When LuPtBi (P4/nmm) is calculated with PET-OMAD-S (machine-learned potential), the energy relative to the F-43m order is 234.8 meV/atom. We ran PBEsol on LiAuSb (P4/nmm, tetragonal) (remark: doubtful: it includes the strain energy of another functional's geometry) and found that its energy relative to the F-43m order is 123.3 meV/atom. When MnCoS (P-43m, cubic) is calculated with revPBE (remark: doubtful: it includes the strain energy of another functional's geometry), the energy relative to the F-43m order is 128.3 meV/atom. When ZrPtGe (P4_2/mmc, tetragonal) is calculated with PBEsol, the energy relative to the F-43m order is 414.3 meV/atom. When BaSrZrSnO6 (P4/nmm, tetragonal) is calculated with r2SCAN, the energy relative to the F-43m order is -3.999 meV/atom. When BaSrZrTiO6 (P4/nmm, tetragonal) is calculated with r2SCAN, the energy relative to the F-43m order is -5.136 meV/atom.